HSE06 on HSE06+D3(BJ) geometries run on amorphous HfO₂/monolayer MoS₂ stack, S atom (bonded to 3 Mo at 2.35 to 2.36 Å; 3.2 Å from the defect's centre; 1.5 Å into the monolayer MoS2 from the other interface) at an S vacancy (charge 0; 1.5 Å into the monolayer MoS2 from the interface) in a stack (remark: one small model of the interface) finished: IAO atomic charge of sulfur in the electronic ground state = -0.14 e